Q: What does DFT-LDA give for a Ga4Co2Zr3(010) slab (C2/m, #12) (film thickness 8.1 Å)?
A: The E_vac − E_F is 4.44 eV.